crystal, symmetry, system, theory, remark, result
anti-aligned PtSe2 bilayer in the AbC AcB registry, -, "notation starts at the bottom, capitals mark anions, charge added by symmetric dual gating, carriers thermalized at 300 K, structure kept fixed", rev-vdW-DF2, not checked against measurements, p_1/p_tot (layers numbered from the bottom) at hole doping p_tot = 3×10¹³ cm⁻² 0.52; p_2/p_tot (layers numbered from the bottom) at hole doping p_tot = 3×10¹³ cm⁻² 0.48; p_1/p_tot (layers numbered from the bottom) at hole doping p_tot = 1×10¹³ cm⁻² 0.52; p_2/p_tot (layers numbered from the bottom) at hole doping p_tot = 1×10¹³ cm⁻² 0.48; p_1/p_tot (layers numbered from the bottom) at hole doping p_tot = 0.3×10¹³ cm⁻² 0.52; p_2/p_tot (layers numbered from the bottom) at hole doping p_tot = 0.3×10¹³ cm⁻² 0.48
amorphous Ga-Zn oxide (Ga:Zn = 1:5), -, "Zn atom (neighbours O at 1.94, 1.96 and 1.98 Å; nearest metal Ga at 2.80 Å; 1.84 Å from the defect) at an O vacancy (charge +1; the missing O was bonded to 1 Ga and 3 Zn; nearest metals Ga at 1.7 Å, Zn at 1.8 Å, Zn at 2.8 Å, Zn at 2.8 Å and Zn at 3.1 Å)", DFT-r2SCAN, not checked against measurements; a learned potential made the glass; the isotropic part lacks core polarization; this form is never the stable one in HSE06, A_iso(⁶⁷Zn) 97.0 MHz; zinc-67 principal hyperfine parameter A of smallest magnitude 85.0 MHz; intermediate-magnitude principal value of the ⁶⁷Zn hyperfine tensor 90.0 MHz; largest-magnitude ⁶⁷Zn A-tensor principal component 116 MHz
the reaction H2O* + I* → HI* + OH* on Rh(111), -, -, RPBE//rev-vdW-DF2, not checked against measurements, "reaction energy relative to isolated adsorbed species, without coadsorbate interactions 2.07 eV"
"Cu2O(100) with 5.6 bridging OH per nm² (a model of copper's native oxide), carrying the product of Ru(EtCp)2 → C14H17Ru* + H* (by C-H scission, and then H2O leaves to the gas, taking the surface's OH with it)", -, "H2 adsorbed, 1.43 nm² cell", transition-state theory on optB88-vdW//r²SCAN+rVV10, not checked against measurements; the precursor's own reaction is doubtful; the reference surface relaxed to a lower form, log10(k_des/s⁻¹) for molecular desorption at 150 °C 12.7; log10(k_des/s⁻¹) for molecular desorption at 250 °C 12.8; log10(k_des/s⁻¹) for molecular desorption at 350 °C 12.8; log10(k_des/s⁻¹) for molecular desorption at 450 °C 12.8
the reaction iPr-amd* + H2O* → HiPr-amd* + OH* on Cu(111), -, "HiPr-amd: N,N'-diisopropylacetamidine, iPr-amd: N,N'-diisopropylacetamidinate", optB88-vdW//rev-vdW-DF2, the same calculation in rev-vdW-DF2 missed its lab check, activation barrier from reactants adsorbed at infinite separation 0.15 eV
"aq. H2O2 oxidation of GeH(SiH3)(OH)-SiH3 (Ge-Si bond, SiGe cluster model)", -, "3 additional explicit water molecules, 1 M etchant, stepwise oxidation", r²SCAN-D4/SMD//B3LYP-D4, this method missed its lab check, ΔGPC relative to isolated reactants (T = 25 °C) -425.2 kJ/mol
amorphous InZnO_x (In/Zn = 1/1), -, "O atom (bonded to 2 In and 2 Zn; 3.37 Å from the defect) at interstitial H (charge -1; as a hydroxyl; nearest metals Zn at 2.4 Å, Zn at 2.4 Å, Zn at 2.5 Å, In at 2.7 Å and In at 3.0 Å)", LAK on r²SCAN geometries, "such values missed their lab check; a learned potential made the glass; it may ionize in a larger cell; metals trap two of the electrons, and in HSE06 such forms are almost never as stable as charge +1", nuclear quadrupole coupling constant C_Q of ¹⁷O 2.27 MHz
gas-phase dissociation SiCpH2 → SiH2 + Cp, -, -, PBE0-D3(BJ)//ωB97X-D3(BJ), not checked against measurements, bond dissociation energy (BDE) at 0 K 2.22 eV
hafnium monosilicide (HfSi), #62, Si on Hf's site paired with one Hf vacancy, PBEsol + transition-state theory with r²SCAN vibrations, the same calculation in r2SCAN missed its lab check on diffusion in compounds; a lower path may exist, base-10 logarithm of the c-axis defect diffusivity in cm²/s at 300 °C -29.6
Ti(N(CH3)2)Cl2* on Al-terminated Al3Ti(110), -, -, optB88-vdW//rev-vdW-DF2, the same calculation in rev-vdW-DF2 missed its lab check, "ΔEf (vs. Ti(s), CH4(g), NH3(g), HCl(g), H2(g)) -3.28 eV"
H interstitial defect in the vicinity of the orthorhombic Hf0.5Zr0.5O2(100)/a-SiO2 interface, -, "4.1 Å into the orthorhombic Hf0.5Zr0.5O2 from interface 2, bonded to 1 O at charge +1, bonded to 1 Hf + 2 Zr at charge -1", TASK, "one site in one model; one charge is only metastable; the H stays a proton, with its electrons on the stack's own atoms; its depth differs with its charge; the same calculation in HSE06 missed its lab check", (+1/0) charge transition level above the VBM of orthorhombic Hf0.5Zr0.5O2 5.49 eV
clean Ge(001)-2×1, -, "reaction GeCl2(g) → GeCl2* (addition to dangling bonds; the Ge atom bridges the two sites) at neighbouring atoms of two dimers in one row (bare Ge and bare Ge), 2.56 nm² cell", r²SCAN+rVV10, this method missed its lab check on barriers; no saddle was found; the barrier from the intact adsorbed state is unknown, "E_act, measured from the start of the reaction coordinate 0.00 eV"
reaction Al(CH3)2(Cp)* → Al(CH3)2* + (Cp)* on Al/Co-terminated CoAl(110), -, -, rev-vdW-DF2, "this method missed its lab check; a lower path, on which other bonds change too, may exist; further bonds break past the saddle", "Ea from the adsorbed reactant 0.16 eV; Ea,app (from the gas-phase reactant) -1.74 eV"
an extra Ru atom in amorphous LaAlO3, -, "charge +1, Fermi level at mid-gap, mean over cells' lowest sites", HSE06 on r²SCAN geometries, not checked against measurements; a learned potential made the glass, E_sol vs. isolated Ru atom -3.00 eV
substitutional Mo at the Ni site 3.8 Å below the Si-terminated NiSi2(111) surface, -, -, rev-vdW-DF2, this method missed its lab check on pure metals, substitution energy of Mo for Ni relative to solid Mo and ferromagnetic bulk Ni 1.90 eV
"dehydrated a-SiO2 (strained, exposed Si sites, 1.4 free OH nm⁻²)", -, "intact adsorbed PH3, areal coverage of 0.69 per square nanometer", r²SCAN on r²SCAN+rVV10 geometries, "one small patch, and a learned potential made the glass; the surface is metastable, as it has a lower form", vacuum level with the adsorbate relative to that of the adsorbate-free surface -0.91 eV
amorphous Si36F8O68 representing fluorosilicate glass (SiOF) with 7 at.% F, -, "one Xe atom, site of lowest insertion energy in one supercell, nearest atom of the unperturbed glass 3.3 Å from its center, tightest contact Xe–F 3.36 Å", rev-vdW-DF2 on r²SCAN+rVV10 geometries, not checked against measurements; the glass is a bond-switching model, energy of solution from the gas phase (negative if energetically favourable) -0.28 eV
thorium at the coincidence interface of iridium (111) with silicon-terminated 3C-SiC(111), -, "one solute per 0.77 nm² of interface, lattice-matched at 4:3 surface cells with a 30° twist, mismatch strain of 1.9% and 1.9% taken up by SiC", DFT-PBEsol, "not checked against measurements; an idealized interface, with no sites tried inside the SiC", "segregation energy at the most stable site, relative to a substitutional site in bulk Ir (negative = favorable segregation) -1.80 eV"
clean α-Al2O3(0001) surface, -, "surface O atom (bonded to 3 Al, and to Zr of the adsorbate; 0.1 Å below the adsorbate-free surface's top heavy atom; one of 3 alike) beside intact adsorbed Zr(NMe2)4, areal coverage of 0.73 per square nanometer", PBEsol ΔSCF on r²SCAN+rVV10 geometries, "its lab check passed, but had no case like this", binding energy Eb of the oxygen 1s level with respect to the vacuum level of the surface without adsorbates (calibrated to one measured line) 535.79 eV; O 1s core-level shift with respect to the substrate line 0.33 eV
C vacancy near the interface of SiO2 on 4H-SiC(11-20), -, "4H-SiC side of interface 2, depth 2.2 Å, site with 4 Si neighbors", TASK, one site in one model; the defect moves or rebonds away from this site; the same calculation in HSE06 missed its lab check, defect level (+1/0) above EV of 4H-SiC 1.33 eV
the gas-phase dissociative electron attachment e⁻ + Ru(CO)4(NMe3) → Ru(CO)4⁻ + NMe3, -, -, ωB97M-V//ωB97X-D3(BJ), not checked against measurements, thermochemical onset at 0 K -0.65 eV
gaseous RuCpMe(CO), -, name: carbonyl(cyclopentadienyl)(methyl)ruthenium, ωB97M-V without VV10//ωB97X-D3(BJ), not checked against measurements, isotropic static electronic polarizability 17.4 Å^3
clean (100) surface of TiN, -, "inhibitor layer of hexanethiol (bound by HexSH → C6H13S* + ½ H2), slab cell with a surface area of 1.78 nm²", optB88-vdW//r²SCAN+rVV10, r2SCAN+rVV10 missed its lab check on layers' densities and losses; its electronic state is in doubt, stepwise reaction energy per added molecule for a coverage increase from 5.6 to 6.2 molecules/nm² 0.19 eV
wurtzite AlN with La on 8.33% of the cation sites, -, "(0001) film at -3% biaxial strain, one quasi-random Al44La4N48 cell", DFT-r2SCAN, not checked against measurements, a 3.088 Å; c-axis lattice parameter 5.176 Å
molybdenum (Mo), #229, "step along [1-11] on the (110) surface, non-reconstructed, one atomic layer in height", RPBE on rescaled PBEsol geometries, the same calculation in r2SCAN+rVV10 missed its lab check, E_step per unit length (extrapolated to L → ∞ from terrace widths L = 6.4–14.0 Å) 141.6 meV/Å
CaMgPd, #62, "r2SCAN-relaxed structure, b < a < c", r²SCAN with spin–orbit coupling, -, average Fermi velocity 6.86 ×10⁵ m/s
a-SiO2-coated a-InGaZnO4, -, In atom (bonded to 6 O at 2.07 to 2.32 Å; 2.0 Å into the amorphous InGaZnO4 from the interface) in a stack, PBEsol ΔSCF on HSE06 geometries, atoms' shifts narrowly missed their lab check; one small model of the interface, ΔEB(In 3d) referenced to the average line position inside the a-InGaZnO4 layer -0.24 eV; initial-state component of the indium 3d chemical shift from the mean peak position inside the amorphous InGaZnO4 -0.32 eV; total minus initial-state In 3d core-level shift (both relative to the mean line inside the amorphous InGaZnO4) 0.08 eV
bare Ru(0001) slab, -, "full inhibitor layer of methanethiol (bound by MeSH → CH3S* + ½ H2), A = 1.57 nm², θ = 6.3 molecules nm⁻²", optB88-vdW//r²SCAN+rVV10, r2SCAN+rVV10 missed its lab check on layers' densities and losses, average energy change of the reaction per molecule -1.88 eV; reaction energy for reinstating the most weakly bound molecule in the layer -1.48 eV
surface reaction CCHCHC(ads) + O(ads) → CCHCC(ads) + OH(ads) on W(110), -, -, harmonic transition-state theory on rev-vdW-DF2, this method missed its lab check on barriers, "200 °C forward rate constant per site at unit coverages, log10(k/s⁻¹) -10.2; 300 °C forward rate constant per site at unit coverages, log10(k/s⁻¹) -6.1; 400 °C forward rate constant per site at unit coverages, log10(k/s⁻¹) -3.2; lg(k_rev/s⁻¹) at 300 °C, site-normalised, unit coverages 4.5"
amorphous InGaZnO4 generated with a cooling rate of 3 K/ps, -, "O atom (bonded to 1 In, 2 Ga and 1 Zn at 1.93 to 2.46 Å), quenched sample no. 7, free of defects", r²SCAN with semicore states, "such values missed their lab check; a learned potential made the glass; the sign means little, as η is near 1", nuclear quadrupole coupling constant C_Q of ¹⁷O -2.65 MHz
second transition state in the aqueous cleavage of the Si-O bond of Si(CH(CH3)2)(OH)2-OSiH3 (a cluster model of a low-k film or a silane's monolayer) by HF with H3O⁺, -, "3 further explicit waters, etchant at 1 mol/L, its parts already together, associative path; at this point: H transfer", B3LYP-D4/C-PCM, -, length of the Si–O bond to the leaving group 1.836 Å; imaginary-mode frequency νi (magnitude) 406 cm⁻¹
gas-phase dissociative electron attachment e⁻ + Sn(iPr)(NMe2)2 → Sn(iPr)(NMe2) + NMe2⁻, -, -, ωB97M-V//ωB97X-D3(BJ), not checked against measurements, thermochemical onset at 0 K 0.64 eV